{"compound": "orthorhombic SnAg₂RaS₄", "space_group": "I222, orthorhombic", "system": "neutral Sn-on-S antisite (Sn_S), 32 atoms per supercell, pure elements as reference", "method": "r2SCAN meta-GGA", "formation energy E_f [eV]": 3.3}
{"compound": "hexagonal HfN", "space_group": "P6₃/mmc, hexagonal", "system": "Se incorporated on the N sublattice (Se_N), 1/24 substitution", "method": "HSE06 hybrid DFT", "remark": "doubtful: it includes the strain energy of another functional's geometry", "energy of substitution [eV]": 4.8}